* Pd2Au5Zn in Pbam, (201) surface: RPBE RPBE-calculated hydrogen adsorption energy ΔE_H* -0.01 eV, RPBE-calculated sulfur adsorption energy ΔE_S* -0.42 eV, hydrogen adsorption energy minus sulfur adsorption energy calculated with the RPBE functional 0.40 eV
* orthorhombic Pr3Ni(010) slab in Pnma, no. 62: RPBE RPBE-calculated hydrogen adsorption energy ΔE_H* -0.76 eV, energy of adsorption of OH (GGA-RPBE) -1.98 eV, RPBE adsorption energy of H relative to that of OH 1.22 eV
* GaZr4N3 in P63/mmc, (10-10) surface: RPBE RPBE-calculated hydrogen adsorption energy ΔE_H* -0.59 eV, energy of adsorption of OH (GGA-RPBE) -1.768 eV, RPBE adsorption energy of H relative to that of OH 1.17 eV
* Fe5Si2B in I4/mcm, (001) surface: RPBE RPBE-calculated hydrogen adsorption energy ΔE_H* -0.285 eV
* orthorhombic Dy4AsTe3(201) slab in Cmmm, no. 65: RPBE RPBE-calculated hydrogen adsorption energy ΔE_H* 0.00 eV
* CdAs2 in P41212, (001) surface: RPBE RPBE-calculated hydrogen adsorption energy ΔE_H* 1.06 eV
* ZrNi2B2 in I4/mmm, (112) surface: RPBE RPBE-calculated hydrogen adsorption energy ΔE_H* -0.60 eV, RPBE-calculated nitrogen adsorption energy ΔE_N* -1.01 eV, hydrogen adsorption energy minus nitrogen adsorption energy calculated with the RPBE functional 0.41 eV
* AcIr3Ga2 in P6/mmm: RPBE RPBE-calculated hydrogen adsorption energy ΔE_H* -0.69 eV, energy of adsorption of CO (GGA-RPBE) -2.031 eV, RPBE adsorption energy of H relative to that of CO 1.34 eV